Simulation summary

compound & symmetry & case & method & remark & result \\
\hline
Ba$_{2}$NdO$_{6}$Sb & R$\bar{3}$ & point defect v$_{\mathrm{Nd}}$ & r2SCAN with HSE06 band edges & further charges may be stable & unpaired electrons outside 4f shells (charge +3) 0.00; unpaired electrons outside 4f shells (charge +2) 1; unpaired electrons outside 4f shells (charge +1) 2; unpaired electrons outside 4f shells (charge -3) 0.00 \\
Co$_{2}$GaTi & Fm$\bar{3}$m & (1 0 0) face, terminated by 2 Co over TiGa & r²SCAN & - & work function 4.34 eV \\
Ag2HgSiS4 & I-42m & S on Hg's site, in the growth that favours it most & r2SCAN with HSE06 band edges & further charges may be stable & formation energy with Fermi level at valence band top (charge +1) 1.48 eV; formation energy with Fermi level at valence band top (charge 0) 1.27 eV; formation energy with Fermi level at valence band top (charge -1) 2.44 eV; formation energy with Fermi level at valence band top (charge -2) 3.60 eV \\
AgBi$_{2}$ClSe$_{3}$ & P2$_{1}$/m & point defect N$_{\mathrm{Se}}$, site 2e at 0.05 0.25 0.15 & DD-RSH-CAM & - & transition level above valence band (0/-1) 0.00 eV; transition level below conduction band (0/-1) 1.17 eV \\
double perovskite NiO$_{6}$ReSr$_{2}$ & - & (1 1 0) face, terminated by Sr$_{2}$O$_{2}$ over O & r²SCAN & - & work function 2.33 eV \\
CuErSn & P6$_{3}$/mmc & (20$\bar{2}$1) face, terminated by a half layer of Er over Sn & r²SCAN & - & outer atoms move out from slab middle (Er) -0.46 Å \\
Cs$_{2}$I$_{6}$Te & Fm$\bar{3}$m & point defect v$_{\mathrm{Cs}}$ & r2SCAN+rVV10 with HSE06 band edges & further charges may be stable & unpaired electrons (charge 0) 1; unpaired electrons (charge -1) 0.00 \\
diamond-cubic Ge & Fd$\bar{3}$m & B$_{\mathrm{Ge}}$-In$_{\mathrm{Ge}}$ complex & HSE06 & - & net spin moment (charge -2) 0 μB \\
baddeleyite-type HfO$_{2}$ & - & C$_{\mathrm{O}}$-Cu$_{\mathrm{i}}$ complex & PBE0 & a level of C_O–Cu_i may be missing & binding energy (positive if they attract) (C_O(-1) + Cu_i(+1) → C_O–Cu_i(0)) 1.72 eV; binding energy (positive if they attract) (C_O(-2) + Cu_i(+1) → C_O–Cu_i(-1)) 1.81 eV \\
Ga2SnO4 & Ama2 & (100) surface, ending in SnO over O, from the bulk band edges & r²SCAN & - & ionization potential 6.46 eV \\
C$_{3}$H$_{6}$MnN$_{4}$O$_{4}$ & Pca2$_{1}$ & (0 1 0) face, terminated by N over N and N, from the bulk band edges & HSE06 & - & electron affinity 2.83 eV \\
N$_{2}$SrTi & P4/nmm & point defect Al$_{\mathrm{Ti}}$, in the growth that favours it most & r2SCAN with HSE06 band edges & further charges may be stable & formation energy with Fermi level in mid gap 1.26 eV \\
O$_{3}$SeSr & P2$_{1}$/c & point defect N$_{\mathrm{O}}$, site 4e at 0.35 -0.06 0.77 & r2SCAN+rVV10 with HSE06 band edges & further charges may be stable & unpaired electrons (charge +3) 0.00; unpaired electrons (charge +2) 1; unpaired electrons (charge 0) 1; unpaired electrons (charge -1) 0.00 \\
B$_{2}$Co$_{2}$Y & I4/mmm & neutral point defect v$_{\mathrm{Y}}$, Y-rich & r²SCAN & - & defect formation energy 4.53 eV \\
tetradymite-type Sb2Te2Se & R-3m & N on Te's site, in the growth that favours it most & r2SCAN+rVV10 with HSE06 band edges & - & formation energy with Fermi level at valence band top (charge 0) 2.72 eV; formation energy with Fermi level at valence band top (charge -1) 2.72 eV \\
YCuSe2 & C2/m & interstitial Y & HSE06 & further charges may be stable & transition level above valence band (+3/+2) 0.82 eV; transition level below conduction band (+3/+2) 1.15 eV; transition level above valence band (+2/+1) 1.38 eV; transition level below conduction band (+2/+1) 0.59 eV \\
Ga$_{2}$Mg$_{3}$PdY$_{3}$ & P$\bar{6}$2m & neutral point defect v$_{\mathrm{Pd}}$, Pd-rich & r²SCAN & - & defect formation energy 2.51 eV \\
B$_{6}$CaHfO$_{18}$Sr$_{6}$ & R$\bar{3}$ & point defect N$_{\mathrm{O}}$, site 18f at 0.04 0.16 0.38, in the growth that favours it most & r2SCAN with HSE06 band edges & - & formation energy with Fermi level in mid gap 1.62 eV \\
IrNiSr$_{2}$ & R3m & - & r2SCAN+rVV10 & - & sizes of spin moments (with spin-orbit coupling, Ni) 0.19 μB \\
RbAuBr4 & P21/c & Br vacancy, site 4e at 0.46 0.7 0.33 & r2SCAN+rVV10 with HSE06 band edges & - & unpaired electrons (charge +1) 0.00; unpaired electrons (charge 0) 1; unpaired electrons (charge -1) 0.00 \\
Ba2NbWO6 & Fm-3m & (110) surface, ending in half a plane of O over Ba2NbWO2, from the bulk band edges & HSE06 & - & ionization potential 3.77 eV \\
Dy3AgGeS7 & P63 & interstitial H, in the growth that favours it most & r2SCAN with HSE06 band edges & - & formation energy with Fermi level at valence band top (charge +1) 0.28 eV; formation energy with Fermi level at valence band top (charge -1) 3.42 eV \\
TlBaVO4 & Pnma & (101) surface, ending in 2 O over Tl, from the bulk band edges & r²SCAN & - & electron affinity 2.21 eV \\
tungstenite (S$_{2}$W) & P6$_{3}$/mmc & point defect W$_{\mathrm{S}}$, in the growth that favours it most & r2SCAN+rVV10 with HSE06 band edges & - & formation energy with Fermi level in mid gap 4.98 eV \\
β-HgS & F$\bar{4}$3m & point defect Ag$_{\mathrm{Hg}}$ & r2SCAN+rVV10 with HSE06 band edges & - & unpaired electrons (charge 0) 1; unpaired electrons (charge -1) 0.00 \\
Zr$_{x}$Mn$_{1-x}$O$_{2}$ (x = 0.75) & P2$_{1}$/c & substitutionally disordered alloy & HSE06 & - & calculated band gap 2.99 eV \\
Cu$_{2}$Fe$_{2}$Ge$_{4}$O$_{13}$ & P2$_{1}$/m & (1 0 0) face, terminated by O over a half layer of Ge, 2 O, a half layer of Ge, a half layer of Ge and Ge & r2SCAN+U & - & outer atoms move out from slab middle (O) 0.05 Å \\
AlGaO$_{4}$Zn & Imma & point defect v$_{\mathrm{O}}$, site 8i at 0.23 0.25 0.02 & r2SCAN with HSE06 band edges & further charges may be stable & zero phonon line (hole capture at charge +1) 2.90 eV; relaxation energy (hole capture at charge +1) 1.25 eV; mean phonon energy (hole capture at charge +1) 46 meV; lower bound on the Huang Rhys factor (hole capture at charge +1) 27.0; classical barrier to nonradiative capture (hole capture at charge +1) 0.55 eV; emission peak if radiative (hole capture at charge +1) 1.65 eV \\
AlNiPd$_{4}$ & Cmmm & (1 1 0) face, terminated by a half layer of Pd over Pd and Al & r²SCAN & - & work function 4.57 eV \\
GaSb$_{1-x}$N$_{x}$ (x = 0.067) & F$\bar{4}$3m & substitutionally disordered alloy & r2SCAN+rVV10 & - & volume 26.9 Å³ per atom \\
AgGaMg$_{2}$S$_{4}$ & I$\bar{4}$2m & point defect Ag$_{\mathrm{Mg}}$, in the growth that favours it most & r2SCAN with HSE06 band edges & - & formation energy with Fermi level at valence band top (charge +2) 0.77 eV; formation energy with Fermi level at valence band top (charge +1) 0.26 eV; formation energy with Fermi level at valence band top (charge 0) 0.70 eV; formation energy with Fermi level at valence band top (charge -1) 1.84 eV \\
B$_{6}$O$_{12}$SZn$_{4}$ & I$\bar{4}$3m & (1 0 0) face, terminated by a half layer of B over 2 Zn & r²SCAN & - & calculated gap at face 3.70 eV \\